| crystal | space group | system | method | result |
|---|---|---|---|---|
| Ra2YbNbO6 (radium ytterbium niobium oxide) | Fm-3m | - | r²SCAN | effective density of states for holes at T = 300 K 1.3e+20 cm^-3; valence-band separation Ev1 − Ev2 within the VBM spin channel 0.00 eV; separation of the valence-band edges of the two spin channels 0.33 eV |
| Sr3SF3 | R-3 | - | r²SCAN | slope of Eg versus pressure 32.9 meV/GPa; calculated hydrostatic deformation potential of the gap (dE_g/dlnV) -1.70 eV; bulk modulus under hydrostatic loading 51.7 GPa |
| PdSbAs | P213 | - | r²SCAN | elastic constant C11 203 GPa; elastic constant C12 59.9 GPa; elastic constant C44 35.3 GPa |
| Gd5Bi3 | P63/mcm | 155Gd Mössbauer spectrum | r2SCAN+rVV10 | mean isomer shift δ with respect to a source in SmPd3 0.50 mm/s |